Simulation summary

Crystal; Space group; Case; Method; Result
wolframite-type zinc tungstate; -; As replacing Zn, 1/4 substitution; r2SCAN+D3(BJ)-ATM; substitution energy 3.31 eV
tetragonal Zr2Sb; No. 139; -; TM; theoretical band gap 0.00 eV
orthorhombic IrMo5V6; No. 71; neutral Ir-on-Mo antisite defect (site 2 of 3), 24-atom supercell; DFT (PBEsol); density of states within about 0.4 eV of the Fermi level 0.601 states/eV per atom
Al3IrNb2; -; thin (10-10)-oriented layer, slab thickness of about 9 Å, indexed in the ordered cell, Al atoms nearest the surface replaced with Ga; DFT (r2SCAN); density of states within about 0.2 eV of the Fermi level 0.472 states/eV per atom
tetragonal TlKSe2; No. 140; (101)-oriented surface, 13.2-Å-thick slab; HSE12s+SOC; theoretical smallest direct gap 2.072 eV
rhombohedral cadmium chloride; No. 166; two-dimensional crystal, N = 3 layers; PET-MAD-S 1.6+D3(BJ) (machine-learned potential); cleavage energy 0.24 J/m2
tetragonal Sn3GaSc2; No. 141; -; hybrid DFT (HSE06); theoretical band gap 0.00 eV
GaSF; Pnnm; sheet, 3 layers; HISS; ionization energy 9.92 eV